Simulation summary

[r2SCAN] amorphous InGaZnO4 generated with a cooling rate of 3 K/ps, O atom (bonded to 2 Ga and 2 Zn; 3.44 Å from the defect) at an O vacancy holding one H (charge -1; as H on metal; the missing O was bonded to 2 In and 1 Ga; nearest metals Ga at 1.5 Å, In at 1.8 Å, In at 2.3 Å, Zn at 3.1 Å and Zn at 3.2 Å) (remark: such values missed their lab check; a learned potential made the glass; it may ionize in a larger cell; metals trap two of the electrons, and in HSE06 such forms are almost never as stable as charge +1): ¹⁷O quadrupolar coupling constant C_Q = 3.39 MHz, asymmetry ηQ of the quadrupole coupling tensor = 0.46